Simulation summary

formula; symmetry; functional; result
Al3PdSr2; R-3m; DFT-r2SCAN; "number of electrons in occupied 4d states per Pd atom 9.4; barycentre of the filled part of the Pd 4d band referenced to the Fermi energy -3.02 eV; number of electrons in occupied 3p states per Al atom 2.6; barycentre of the filled part of the Al 3p band referenced to the Fermi energy -2.38 eV"
Pd2SbO6; P42/mnm; DFT-r2SCAN; "number of electrons in occupied 4d states per Pd atom 8.0; barycentre of the filled part of the Pd 4d band referenced to the Fermi energy -4.24 eV; number of electrons in occupied 5s states per Sb atom 0.8; barycentre of the filled part of the Sb 5s band referenced to the Fermi energy -9.29 eV; number of electrons in occupied 5p states per Sb atom 1.1; barycentre of the filled part of the Sb 5p band referenced to the Fermi energy -6.23 eV"
InAgTi; Cmcm; DFT-r2SCAN; "number of electrons in occupied 3d states per Ti atom 2.9; barycentre of the filled part of the Ti 3d band referenced to the Fermi energy -1.36 eV; number of electrons in occupied 4d states per Ag atom 9.8; barycentre of the filled part of the Ag 4d band referenced to the Fermi energy -5.49 eV; number of electrons in occupied 5s states per In atom 1.2; barycentre of the filled part of the In 5s band referenced to the Fermi energy -6.36 eV"
Sc2PtZn; Fm-3m; DFT-r2SCAN; "number of electrons in occupied 3d states per Sc atom 2.0; barycentre of the filled part of the Sc 3d band referenced to the Fermi energy -2.29 eV; number of electrons in occupied 5d states per Pt atom 9.0; barycentre of the filled part of the Pt 5d band referenced to the Fermi energy -3.82 eV; number of electrons in occupied 3d states per Zn atom 9.9; barycentre of the filled part of the Zn 3d band referenced to the Fermi energy -7.51 eV"
C6H6CeNO8S; P-1; r2SCAN+rVV10; "number of electrons in occupied 2p states per N atom 2.1; band center ε_2p − E_VBM of occupied N states -8.77 eV; number of electrons in occupied 1s states per H atom 0.5; band center ε_1s − E_VBM of occupied H states -8.56 eV; number of electrons in occupied 5d states per Ce atom 1.1; band center ε_5d − E_VBM of occupied Ce states -6.75 eV"
In4La5Ge; P4/mmm; DFT-r2SCAN; "number of electrons in occupied 5p states per In atom 1.9; barycentre of the filled part of the In 5p band referenced to the Fermi energy -1.50 eV; number of electrons in occupied 4s states per Ge atom 1.4; barycentre of the filled part of the Ge 4s band referenced to the Fermi energy -7.93 eV; number of electrons in occupied 4p states per Ge atom 2.8; barycentre of the filled part of the Ge 4p band referenced to the Fermi energy -1.73 eV"
KVO5P; Pna21; r2SCAN+U; "number of electrons in occupied 2p states per O atom 5.0; band center ε_2p − E_VBM of occupied O states -3.91 eV"
CdPtUO6; P-31c; DFT-r2SCAN; "number of electrons in occupied 5f states per U atom 2.5; band center ε_5f − E_VBM of occupied U states -2.49 eV; number of electrons in occupied 2p states per O atom 4.7; band center ε_2p − E_VBM of occupied O states -3.29 eV"
CuMnSn2Se5; Cmc21; DFT-r2SCAN; "number of electrons in occupied 5p states per Sn atom 1.8; number of electrons in occupied 4p states per Se atom 4.6; barycentre of the filled part of the Se 4p band referenced to the Fermi energy -3.03 eV"
Ga3Cu4NiCa2; P-4m2; DFT-r2SCAN; "number of electrons in occupied 4p states per Ga atom 2.8; barycentre of the filled part of the Ga 4p band referenced to the Fermi energy -2.63 eV"
C8H8O3S; P21/c; r2SCAN+rVV10; "number of electrons in occupied 2p states per C atom 2.9; band center ε_2p − E_VBM of occupied C states -4.51 eV; number of electrons in occupied 1s states per H atom 0.7; band center ε_1s − E_VBM of occupied H states -5.39 eV; number of electrons in occupied 2p states per O atom 4.7; band center ε_2p − E_VBM of occupied O states -3.02 eV"
Ir3LaP; I4mm; DFT-r2SCAN; "number of electrons in occupied 5d states per La atom 2.2; barycentre of the filled part of the La 5d band referenced to the Fermi energy -2.98 eV; number of electrons in occupied 4f states per La atom 0.3; barycentre of the filled part of the La 4f band referenced to the Fermi energy -1.71 eV; number of electrons in occupied 5d states per Ir atom 7.9; barycentre of the filled part of the Ir 5d band referenced to the Fermi energy -2.78 eV"
NiMgF6; R-3m; r2SCAN+U+rVV10; "number of electrons in occupied 3d states per Ni atom 7.7; band center ε_3d − E_VBM of occupied Ni states -3.27 eV; number of electrons in occupied 2p states per F atom 5.6; band center ε_2p − E_VBM of occupied F states -1.66 eV"
BiMnFeCmO6; P21; r2SCAN+U; "number of electrons in occupied 2p states per O atom 5.0; band center ε_2p − E_VBM of occupied O states -3.91 eV"
Na2Zn2(C2O4)3·2H2O; P21/c; r2SCAN+rVV10; "number of electrons in occupied 2p states per O atom 4.8; band center ε_2p − E_VBM of occupied O states -3.60 eV"
C14H17N3; P-1; r2SCAN+rVV10; "number of electrons in occupied 2p states per C atom 2.8; band center ε_2p − E_VBM of occupied C states -5.27 eV; number of electrons in occupied 1s states per H atom 0.7; band center ε_1s − E_VBM of occupied H states -5.51 eV; number of electrons in occupied 2p states per N atom 3.5; band center ε_2p − E_VBM of occupied N states -4.25 eV"
ScCe2Li3Se6; C2/m; DFT-r2SCAN; "number of electrons in occupied 5d states per Ce atom 1.8; number of electrons in occupied 4f states per Ce atom 1.2; band center ε_4f − E_VBM of occupied Ce states -0.25 eV; number of electrons in occupied 3d states per Sc atom 1.6; number of electrons in occupied 4p states per Se atom 4.8; band center ε_4p − E_VBM of occupied Se states -2.93 eV"
SnCu2La5; I4/mcm; DFT-r2SCAN; "number of electrons in occupied 5s states per Sn atom 1.3; barycentre of the filled part of the Sn 5s band referenced to the Fermi energy -7.14 eV; number of electrons in occupied 5p states per Sn atom 2.9; barycentre of the filled part of the Sn 5p band referenced to the Fermi energy -1.77 eV"
CrV6Si; Amm2; DFT-r2SCAN; "number of electrons in occupied 3d states per V atom 4.0; barycentre of the filled part of the V 3d band referenced to the Fermi energy -1.46 eV; number of electrons in occupied 3d states per Cr atom 5.2; barycentre of the filled part of the Cr 3d band referenced to the Fermi energy -1.55 eV; number of electrons in occupied 3p states per Si atom 3.2; barycentre of the filled part of the Si 3p band referenced to the Fermi energy -3.71 eV"
HfRuIr2; P4/mmm; DFT-r2SCAN; "number of electrons in occupied 5d states per Hf atom 3.0; barycentre of the filled part of the Hf 5d band referenced to the Fermi energy -3.07 eV; number of electrons in occupied 4d states per Ru atom 7.3; barycentre of the filled part of the Ru 4d band referenced to the Fermi energy -2.40 eV; number of electrons in occupied 5d states per Ir atom 7.9; barycentre of the filled part of the Ir 5d band referenced to the Fermi energy -3.04 eV"
Ga7Ir4Ca3; C2/m; DFT-r2SCAN; "number of electrons in occupied 5d states per Ir atom 8.3; barycentre of the filled part of the Ir 5d band referenced to the Fermi energy -2.60 eV; number of electrons in occupied 4s states per Ga atom 1.2; barycentre of the filled part of the Ga 4s band referenced to the Fermi energy -6.73 eV; number of electrons in occupied 4p states per Ga atom 2.2; barycentre of the filled part of the Ga 4p band referenced to the Fermi energy -3.48 eV"
PtPdLaGe2; P4/nmm; DFT-r2SCAN; "number of electrons in occupied 5d states per Pt atom 8.9; barycentre of the filled part of the Pt 5d band referenced to the Fermi energy -4.12 eV; number of electrons in occupied 4s states per Ge atom 1.4; barycentre of the filled part of the Ge 4s band referenced to the Fermi energy -9.00 eV; number of electrons in occupied 4p states per Ge atom 2.8; barycentre of the filled part of the Ge 4p band referenced to the Fermi energy -3.42 eV"
Nb4ScTe8; P63/mmc; r2SCAN+rVV10; "number of electrons in occupied 3d states per Sc atom 1.8; barycentre of the filled part of the Sc 3d band referenced to the Fermi energy -2.86 eV; number of electrons in occupied 4d states per Nb atom 4.4; barycentre of the filled part of the Nb 4d band referenced to the Fermi energy -2.27 eV; number of electrons in occupied 5s states per Te atom 1.7; barycentre of the filled part of the Te 5s band referenced to the Fermi energy -11.53 eV"
Ga2MoO10Se2; Pnma; DFT-r2SCAN; "number of electrons in occupied 4s states per Ga atom 0.5; band center ε_4s − E_VBM of occupied Ga states -6.12 eV; number of electrons in occupied 4p states per Ga atom 0.8; band center ε_4p − E_VBM of occupied Ga states -4.24 eV; number of electrons in occupied 4d states per Mo atom 3.4; band center ε_4d − E_VBM of occupied Mo states -3.57 eV"